Calculated properties

gallium zinc oxide (amorphous, 1 Ga per 1 Zn), Zn atom (with a share of the trapped electrons; neighbours O at 1.88, 2.09 and 2.23 Å; nearest metal Ga at 2.34 Å; 1.87 Å from the defect) at an O vacancy (charge 0; the missing O was bonded to 2 Ga and 1 Zn; nearest metals Ga at 1.4 Å, Zn at 1.9 Å, Ga at 2.0 Å, Ga at 3.3 Å and Ga at 3.4 Å) by r2SCAN ΔSCF (remark: not checked against measurements; a learned potential made the glass) → Zn 2p binding energy relative to the average for zinc in the defect-free film -0.37 eV
amorphous mixed oxide of indium, gallium and zinc in the atomic proportions 5:1:3, Zn atom (neighbours O at 2.08, 2.09, 2.13, 2.27 and 2.33 Å; H at 1.73 Å; nearest metal In at 2.88 Å; 1.73 Å from the defect) at two interstitial H from a split H2 (charge 0; as one H on metal and a hydroxyl; the metals nearest to either H are Zn at 1.7 Å, Zn at 2.0 Å, In at 2.5 Å, In at 2.6 Å and In at 2.6 Å) by LAK ΔSCF on r2SCAN geometries (remark: not checked against measurements; a learned potential made the glass) → Zn 2p binding energy relative to the average for zinc in the defect-free film -0.11 eV